With r2SCAN+rVV10, we obtain for half-Heusler HfNiSn [F-43m, No. 216] a ρ_calc of 10.64 g/cm3, a signed distance to the hull of all other phases (positive above) of -193 meV per atom and a cohesive energy (E_coh) of 5.72 eV/atom. In the lab, it shows a density of 10.5 g/cm³ (AgAsMg type, powder, X-ray density).
With r2SCAN+U, we obtain for Li5Cu3Co2O10 [C2/m, No. 12] a ρ_calc of 5.03 g/cm3 and a signed distance to the hull of all other phases (positive above) of 16 meV per atom.
With r2SCAN, we obtain for Cd5Si5Sb2As8 [C2] a computed energy gap including spin-orbit interaction of 0.74 eV.
Calculations on LiSbS2 [R-3, No. 148] with r2SCAN yield an optical permittivity ε_opt of 7.23, a lowest Γ-point optical vibrational wavenumber of 46 cm^-1, a highest Γ-point phonon frequency including LO–TO splitting of 369 cm^-1 and a mean infrared-active phonon frequency of 126 cm^-1.
Calculations on Mg2Zn2TeSe3 [Amm2, No. 38] with perturbation theory for the dielectric response (r2SCAN) yield an ε∞ (polaron model input) of 5.53.
Calculations on Na2CuP [Cmcm, No. 63] with r2SCAN yield an optical permittivity ε_opt of 8.79, a lowest Γ-point optical vibrational wavenumber of 108 cm^-1, a highest Γ-point phonon frequency including LO–TO splitting of 396 cm^-1 and a mean infrared-active phonon frequency of 147 cm^-1.
Calculations on Tl3BiBr6 [P42/m, No. 84] with r2SCAN+rVV10 yield a ρ_calc of 6.55 g/cm3, a signed distance to the hull of all other phases (positive above) of 11 meV per atom and a cohesive energy (E_coh) of 2.77 eV/atom.
With r2SCAN+rVV10, we obtain for Cu2SiTe2S [Cc, No. 9] an E_form of -0.17 eV/atom.